Simulation summary

compound, case, theory, remark, "maximum energy along the proposed reaction path, relative to the adsorbed reactant [eV]"
breakdown of Zn(C2H5)2* into Zn(C2H5)* and C2H5* on an Mo(110) surface carrying a preadsorbed F layer of 10.7 atoms per nm², supercell area of 1.12 nm², r2SCAN+rVV10//rev-vdW-DF2, "the same calculation in rev-vdW-DF2 missed its lab check on clean surfaces' barriers; the layer rearranges into a higher form than its reference, and a lower one may exist; an adsorbed state may be short-lived; the layer has a lower arrangement that the search missed; no saddle, as the path falls straight to the products", 0.11